{"formula": "Al3 Ga2 N2 P3", "sg": "No. 160", "xc": "SevenNet-l3i5 (machine-learned potential)", "Hill-averaged shear modulus GH [GPa]": 40.47, "polycrystalline Young's modulus (Hill) [GPa]": 105.8, "elastic stiffness coefficient c11 [GPa]": 136.4, "elastic stiffness coefficient c12 [GPa]": 63.30, "elastic stiffness coefficient c13 [GPa]": 56.89, "elastic stiffness coefficient c33 [GPa]": 210.0}
{"formula": "Au2 Bi1 In1", "sg": "No. 6", "case": "P = 8 GPa", "xc": "PBEsol", "V/N [Å3/atom]": 21}